DFT results

crystal & space group & functional & result \\
\hline
CsTmCdBr₆ & P312 & r2SCAN+rVV10 & electron eff. mass (ab plane) 0.58 m0; electron mass parallel to the c-axis 1.2 m0 \\
BaYAlSe₄ & P2₁/m & r2SCAN+rVV10 & electron effective mass along an axis tilted 5 degrees from [101̄] 0.48 m0; me* along b 0.59 m0; electron effective mass along an axis tilted 10 degrees from [101] 0.84 m0 \\
Na₃Ca₂US₆ & C2/m & r²SCAN & me* along b 4.9 m0; electron effective mass along [100] 7.2 m0 \\
IrVI₆ & P3̄1m & r2SCAN+U+rVV10 & electron eff. mass (ab plane) 11 m0; electron mass parallel to the c-axis 1.0 m0 \\
Sr₅Sb₃F & I4/mcm & r2SCAN+rVV10 & electron eff. mass (ab plane) 0.51 m0; electron mass parallel to the c-axis 0.60 m0 \\
LiScVO₄ & Imma & r2SCAN+U & electron effective mass along [100] 1.3 m0; electron mass parallel to the c-axis 1.6 m0; me* along b 2.5 m0 \\
RaPdF₆ & R3̄m & r²SCAN & electron eff. mass (ab plane) 3.2 m0; electron mass parallel to the c-axis 2.7 m0 \\
RbCrSnSe₄ & Pm & r2SCAN+rVV10 & electron effective mass along [100] 0.33 m0; me* along b 0.52 m0; effective electron mass along c* 4.5 m0 \\
Li3W(PO4)2 & C2/m & r2SCAN+U & electron effective mass perpendicular to the bc plane 2.5 m0; me* along b 2.6 m0; electron mass parallel to the c-axis 5.7 m0 \\
SrGe(PO₄)₂ & C2/c & r²SCAN & me* along b 0.49 m0; effective mass of conduction electrons along a direction inclined 32° to the reciprocal lattice vector a* 0.77 m0; electron mass 32° off the c-axis 0.89 m0 \\
Cs₄B₂S₅ & Cm & r2SCAN+rVV10 & me* along b 0.66 m0; electron mass 16° off the c-axis 0.85 m0; effective mass of conduction electrons along a direction inclined 16° to the reciprocal lattice vector a* 1.0 m0 \\
BaTm2NiO5 & Pnma & r2SCAN+U & electron mass parallel to the c-axis 1.5 m0; me* along b 2.5 m0; electron effective mass along [100] 43 m0 \\
KBi(IO₃)₃(OH) & P1̄ & r²SCAN & effective mass of conduction electrons along a direction inclined 3° to the reciprocal lattice vector a* 1.1 m0; effective electron mass along a direction 4° from [010] 1.4 m0; effective electron mass at 5° to the ab-plane normal 5.4 m0 \\
LiNbCl₆ & R3̄ & r2SCAN+rVV10 & electron eff. mass (ab plane) 1.8 m0; electron mass parallel to the c-axis 4.1 m0 \\
Pb₂Mn₂CrO₉ & P1̄ & r2SCAN+U & electron effective mass along an axis tilted 26 degrees from [11̄0] 2.0 m0; electron effective mass along an axis tilted 19 degrees from [110] 4.2 m0; electron effective mass along an axis tilted 14 degrees from [011] 5.0 m0 \\
Na₄CaSi₂Se₆ & C2 & r²SCAN & me* along b 0.52 m0; effective electron mass m*e (∥ [101]) 0.57 m0; electron effective mass along an axis tilted 6 degrees from [101̄] 5.3 m0 \\
TlMnSn2Cl8 & P-1 & r2SCAN+U+rVV10 & electron effective mass along an axis tilted 3 degrees from [11̄1] 0.78 m0; effective electron mass along a direction 26° from [010] 1.9 m0; electron effective mass along an axis tilted 14 degrees from [101̄] 38 m0 \\
CaRuO₄ & I4₁/amd & r²SCAN & electron eff. mass (ab plane) 11 m0; electron mass parallel to the c-axis 6.4 m0 \\
Al(SeH)Se & Pm & r2SCAN+rVV10 & effective electron mass at 4° to the ab-plane normal 0.50 m0; effective mass mn* for electrons 4° away from the a axis 1.7 m0; me* along b 1.9 m0 \\
RaCeAs2 & R-3m & r2SCAN+rVV10 & electron eff. mass (ab plane) 32 m0; electron mass parallel to the c-axis 27 m0 \\
ordered NaHg₀.₅Cd₀.₅Br₃ & R3 & r2SCAN+rVV10 & electron eff. mass (ab plane) 0.42 m0; electron mass parallel to the c-axis 0.35 m0 \\
Fr4VS4 & P42/nmc & r2SCAN+rVV10 & electron eff. mass (ab plane) 2.9 m0; electron mass parallel to the c-axis 5.5 m0 \\
ordered K₀.₅Na₀.₅CeBr₄ & P2/m & r2SCAN+U & me* along b 15 m0 \\
C₁₆H₁₃BrN₄O₄S & P1̄ & r2SCAN+rVV10 & effective mass mn* for electrons 15° away from the a axis 6.8 m0; electron effective mass at 18° from the normal to the ac plane 32 m0 \\